Crystal & Case & Theory & Remark & C_Q (e²qQ/h) of ¹⁷O [MHz] \\
\hline
amorphous InGaZnO$_{4}$ with a low mass density of 4.75 g cm⁻³ & O atom (bonded to 2 In, 1 Ga and 1 Zn; 2.34 Å from the defect) at an O vacancy (charge +2; the missing O was bonded to 3 In; nearest metals In at 2.3 Å, In at 2.5 Å, In at 2.7 Å, Ga at 3.2 Å and Ga at 3.6 Å) & HSE06 on r²SCAN geometries & such values missed their lab check; a learned potential made the glass & 2.01 \\